When Ni(Me-amd)2 adsorbed on Al/Ni-terminated NiAl(110) (Me-amd: N,N'-dimethylacetamidinate) is calculated with optB88-vdW//rev-vdW-DF2 (remark: the same calculation in rev-vdW-DF2 missed its lab check), the binding energy to the surface (negative if bound) is -3.51 eV and the formation energy (reference phases: Ni(s), CH₄(g), NH₃(g), H₂(g)) is 6.70 eV.